Simulation summary

the CaYIr(110) surface (F-43m) (7.1 Å film) was studied in r²SCAN, where its mean distance to the nearest neighbour equals 2.804 Å, its distance between the film's outermost nuclei equals 5.206 Å and its shortest distance between two atoms equals 2.703 Å.

Within MACE-MPA-0 (machine-learned potential), P at the As position in YPdAs (P4/nmm) (1 in 8) is found to have a substitution energy of -0.1 eV.

Within SG4, CaPdO3 (Cmcm) is found to have an elastic Debye temperature of 540.4 K.

Within PBEsol, the (100) surface of Rb2OsCl4Br2 (I4/mmm) (10.7 Å film) is found to have a density of states within about 0.2 eV of the Fermi level of 0.663 states/eV per atom, a spin polarisation near the Fermi level of -99.82 % and a largest spin moment on one atom of 1.342 μB.

Within r²SCAN, NbMo6 (C2/m) is found to have a density of states within about 0.4 eV of the Fermi level of 0.523 states/eV per atom.

Within HSEsol, a sheet of WMo3Se4Te4 (Cm) (3 layers) (remark: doubtful) is found to have an ionization energy of 5.9 eV.

Within r²SCAN+SOC, the Hf3Mo2Pd(010) surface (Cmmm) (6.9 Å film) is found to have a calculated band gap of 0.0 eV.

Within TM, ordered Sn0.25Ge0.625Si0.125 (Pm) is found to have a density of states within about 0.4 eV of the Fermi level of 0.076 states/eV per atom.

Within HSE06, Nb3WAl2C2 (P3m1) is found to have a density of states within about 0.4 eV of the Fermi level of 0.288 states/eV per atom.

Zn at the Pd position (next to 2 Mg, 4 Mn and 6 Pd) in MgMn2Pd5 (C2/m) (1 in 20) was studied in HSE06 (remark: doubtful: it includes the strain energy of another functional's geometry), where its substitution energy equals 0.6 eV.

Within r²SCAN, the Sr3IrN3(0001) surface (P63/m) (7.9 Å film) is found to have a density of states within about 0.2 eV of the Fermi level of 0.768 states/eV per atom.

Within r²SCAN+D3(BJ), Ga at the Mo position in rocksaline MgMoN2 (25% Ga) (remark: doubtful: the cells may differ in a second way, such as a distortion that only some of them made, so their differences needn't come from the stated change) is found to have a calculated widest gap near the Fermi level of 0.640 eV.

In substituting for Zn (site 4 of 4) in Hg2Zn4STe5 (P1) (1 in 12) was studied in r²SCAN+D3(BJ)-ATM (remark: doubtful: it includes the strain energy of another functional's geometry), where its substitution energy equals 0.9 eV.

Within r²SCAN, the (001) surface of CuPtBiS3 (P212121) (12.5 Å film) is found to have an ionization energy of 5.1 eV.

Within BLYP, LaPtSi2 (Cmcm) is found to have a density of states within about 0.4 eV of the Fermi level of 0.371 states/eV per atom.

Within HSE06, Sr at the Ca position (site 2 of 3) in Ca5AuZn4 (P4/mmm) (10% Sr) is found to have a density of states within about 0.4 eV of the Fermi level of 0.602 states/eV per atom.